Computed values

- HfS3Se3Zr2 [#146], free-standing 2D crystal, number of layers: 3: HSE06+D3 calculated smallest direct gap 2.075 eV, hole mass (harmonic mean over directions) 0.229 m_e
- Lu2O5Ti [#63], (001) surface plane, 15.4 Å slab: r2SCAN ionization energy 4.52 eV
- CaAuAs [P31m]: LDA calculated gap between filled and empty levels 0.000 eV
- Cu3IrMg2 [#166], Ir_{Cu}⁰ center, 24 atoms per supercell: r2SCAN mean outward shift of the defect site's first shell of neighbours 0.035 Å, largest shift of a host atom 0.063 Å
- RhSbSe4, As_{Se} center (next to 1 Rh and 2 Sb) in a sheet, 1 in every 24 substituted: PBEsol calculated widest gap near the Fermi level 0.422 eV, calculated gap between filled and empty levels 0.000 eV
- As2In4PSb [#111], In_{P}⁰ center, 32-atom cell, μ_i = μ_i(pure element): HSE06 (remark: doubtful: it includes the strain energy of another functional's geometry) formation energy 2.22 eV
- Y3AgAl3Ge2 [P-62m], (10-10) surface, 18.1 Å film: HSE06 density of states within about 0.2 eV of the Fermi level 0.334 states/eV per atom
- CaHf2Ir2 [I4/mmm], (100) surface, 4.4 Å film: PBEsol (remark: doubtful) density of states within about 0.2 eV of the Fermi level 0.924 states/eV per atom
- Ga2Te5 (digallium pentatelluride) [#87], Mn_{Te} center (4-fold site), 1 in every 20 substituted: LDA net spin moment of the cell 5 μB, largest spin moment on one atom 4.787 μB
- Hf3Se6Te4Zr2 [#156]: r2SCAN+D3(BJ)+SOC density of states within about 0.4 eV of the Fermi level 0.215 states/eV per atom
- NaPRb2 [#194], (10-10) surface plane, 13.7 Å slab: sX-LDA (remark: doubtful: it includes the strain energy of another functional's geometry) surface energy 0.48 J/m2
- Hf3InZn2 [#123]: PBEsol density of states within about 0.2 eV of the Fermi level 0.737 states/eV per atom, shear modulus (Hill average) 54.87 GPa, Young's modulus (Hill average) 142.0 GPa, elastic constant C11 165.9 GPa, elastic constant C12 93.03 GPa, elastic constant C13 87.32 GPa
- BiSbSrZn [#12], V_{Zn}⁰ center, 32-atom cell, μ_i = μ_i(pure element): SOGGA (remark: doubtful: it includes the strain energy of another functional's geometry) formation energy 0.44 eV
- PdPt2V [#123], N_{i}⁰ center, 32-atom cell, μ_i = μ_i(pure element): LDA (remark: doubtful: it includes the strain energy of another functional's geometry) formation energy 0.15 eV
- MgZr2Al [P4/mmm], neutral Ar interstitial, 36-atom cell, from the pure elements: r2SCAN+SOC (remark: doubtful: it includes the strain energy of another functional's geometry) formation energy 5.62 eV
- C2LiO6Sc [#148]: HISS calculated widest gap near the Fermi level 7.067 eV, calculated gap between filled and empty levels 7.067 eV
- AgFe2Pd8 [#12]: EAM (force field) (remark: without LO-TO splitting) highest zone-center phonon frequency 217 cm-1
- Ir8Pt [#12]: HSE06 volume 14.1 Å³/atom
- CoCuPt2 [#123]: HSE06 density of states within about 0.2 eV of the Fermi level 0.361 states/eV per atom, spin polarisation near the Fermi level -29.00 %, largest spin moment on one atom 2.436 μB
- Al3Hf12Zr [#123], V_{Hf}⁰ center (site 1 of 5), 32-atom cell, μ_i = μ_i(pure element): SevenNet-0 (machine-learned potential) formation energy 1.85 eV
- Hf3MgN4 [#221], V_{N}⁰ center (next to 6 Hf), 32 atoms per supercell: r2SCAN mean outward shift of the defect site's first shell of neighbours 0.042 Å, largest shift of a host atom 0.042 Å
- Co2Ga3Ni [#164], (10-10) surface plane, 10.5 Å slab: HSE06 density of states within about 0.2 eV of the Fermi level 0.271 states/eV per atom, spin polarisation near the Fermi level -5.06 %, largest spin moment on one atom 1.846 μB
- Co3Cu4 [#160], (11-20) surface plane, 6.2 Å slab: PBEsol surface energy 2.32 J/m2
- HfTeH2 [R3m], (11-20) surface, 8.9 Å film: HSE06 distance between the film's outermost nuclei 8.053 Å, shortest distance between two atoms 1.877 Å